* AuRhCa in Imma, no. 74: r²SCAN ratio of absorption cross-section to particle volume for a small sphere suspended in water at wavelengths of 400 to 700 nm 21 μm²/μm³, ratio of absorption cross-section to particle volume for a small sphere suspended in water at wavelengths of 700 to 1350 nm 4.3 μm²/μm³